Calculated properties

r2SCAN+rVV10 predicts that CrPSe2S2 in C2/m has an average vibrational frequency of the chromium atoms of 230 1/cm, an average vibrational frequency of the phosphorus atoms of 383 1/cm, an average vibrational frequency of the selenium atoms of 157 1/cm and an average vibrational frequency of the sulfur atoms of 249 1/cm.
r2SCAN+rVV10 predicts that Ga$_2$SeS in P-3m1 has an average vibrational frequency of the gallium atoms of 175 1/cm, an average vibrational frequency of the selenium atoms of 159 1/cm and an average vibrational frequency of the sulfur atoms of 254 1/cm.
r2SCAN+U predicts that CrGa$_2$NiO$_6$ in C2/c has a mean vibrational frequency of 388 1/cm, a first-moment Debye temperature of 745 K, a maximum phonon gap width Δω$_{max}$ of 0 1/cm, a zero-point vibrational energy of 72.2 meV atom⁻¹ and a mass-specific isochoric heat capacity at 298 K of 0.531 J g⁻¹ K⁻¹.
r2SCAN predicts that cubanite (Fe$_2$CuS$_3$) has an average vibrational frequency of the copper atoms of 124 1/cm, an average vibrational frequency of the iron atoms of 194 1/cm and an average vibrational frequency of the sulfur atoms of 267 1/cm.
r2SCAN predicts that CoSbS3 in Pnma has an average vibrational frequency of the cobalt atoms of 242 1/cm, an average vibrational frequency of the antimony atoms of 107 1/cm and an average vibrational frequency of the sulfur atoms of 264 1/cm.
r2SCAN predicts that triclinic Mo$_2$GdKO$_8$ has an average vibrational frequency of the potassium atoms of 136 1/cm, an average vibrational frequency of the gadolinium atoms of 125 1/cm, an average vibrational frequency of the molybdenum atoms of 284 1/cm and an average vibrational frequency of the oxygen atoms of 436 1/cm.
r2SCAN+rVV10 predicts that NpBr$_3$ in P6$_3$/m has an average vibrational frequency of the neptunium atoms of 79 1/cm and an average vibrational frequency of the bromine atoms of 116 1/cm.
r2SCAN predicts that Na3NpO4(OH)2·2H2O in P21/c has an average vibrational frequency of the sodium atoms of 171 1/cm, an average vibrational frequency of the neptunium atoms of 163 1/cm, an average vibrational frequency of the oxygen atoms of 377 1/cm and an average vibrational frequency of the hydrogen atoms of 1678 1/cm.
r2SCAN predicts that olivine-type ZnNa$_2$Cl$_4$ has an average vibrational frequency of the sodium atoms of 148 1/cm, an average vibrational frequency of the zinc atoms of 151 1/cm and an average vibrational frequency of the chlorine atoms of 156 1/cm.
r2SCAN predicts that CaFe2O4-type Gd$_2$BaO$_4$ has an average vibrational frequency of the barium atoms of 109 1/cm, an average vibrational frequency of the gadolinium atoms of 137 1/cm and an average vibrational frequency of the oxygen atoms of 342 1/cm.
r2SCAN gives SrSbO$_2$F in P2$_1$/m an average vibrational frequency of the strontium atoms of 140 1/cm, an average vibrational frequency of the antimony atoms of 163 1/cm, an average vibrational frequency of the oxygen atoms of 404 1/cm and an average vibrational frequency of the fluorine atoms of 222 1/cm.
r2SCAN+U gives FeV2O6 in C2/m an average vibrational frequency of the iron atoms of 180 1/cm, an average vibrational frequency of the vanadium atoms of 379 1/cm and an average vibrational frequency of the oxygen atoms of 441 1/cm.
r2SCAN predicts that CsBeAsO4 in Pna21 has an average vibrational frequency of the cesium atoms of 67 1/cm, an average vibrational frequency of the beryllium atoms of 628 1/cm, an average vibrational frequency of the arsenic atoms of 340 1/cm and an average vibrational frequency of the oxygen atoms of 464 1/cm.
r2SCAN predicts that SnTiO$_4$ in Cm has an average vibrational frequency of the titanium atoms of 294 1/cm, an average vibrational frequency of the tin atoms of 208 1/cm and an average vibrational frequency of the oxygen atoms of 454 1/cm.
r2SCAN predicts that Ba$_5$P$_3$O$_{12}$Br in P6$_3$/m has an average vibrational frequency of the barium atoms of 100 1/cm, an average vibrational frequency of the phosphorus atoms of 628 1/cm, an average vibrational frequency of the oxygen atoms of 461 1/cm and an average vibrational frequency of the bromine atoms of 111 1/cm.
r2SCAN+rVV10 predicts that Hg$_3$Tl$_2$S$_4$ in C2/c has an average vibrational frequency of the thallium atoms of 47 1/cm, an average vibrational frequency of the mercury atoms of 66 1/cm and an average vibrational frequency of the sulfur atoms of 215 1/cm.